First-principles data

Within PET-MAD-S 1.6 (machine-learned potential), Sb on the Mg site (site 2 of 3) in magnesium zinc oxide (Mg5ZnO6) in Cmmm (1 in every 10 substituted) is found to have a substitutional energy of 8.27 eV.
Li on the Ni site in zinc nickel oxide (ZnNi3O4) in R-3m (1 in every 12 substituted) was studied in DFT (r2SCAN) (remark: doubtful: it includes the strain energy of another functional's geometry), where its substitutional energy equals -1.26 eV.
F on the O site in zirconium palladium oxide (Zr4Pd2O) in Fd-3m (1 in every 4 substituted) was studied in SevenNet-l3i5 (machine-learned potential), where its substitutional energy equals 1.14 eV.
Mn on the Fe site in loellingite iron diarsenide (1 in every 8 substituted) was studied in DFT (PBEsol), where its substitutional energy equals 0.36 eV.